Computed values

[DFT-PBEsol] Ba3Sr3S2Te2Se2 in P2/m: B0 = 41 GPa